DFT results

HISS gives an O vacancy near the interface of amorphous Al2O3 on amorphous SiO2 (4.4 Å into the amorphous Al2O3 from interface 1, at a site bonded to 3 Al) (remark: one site in one model; the glass itself may hold the carrier; the same calculation in HSE06 missed its lab check) a transition level above valence band of amorphous Al2O3 (0/-2) of 6.14 eV.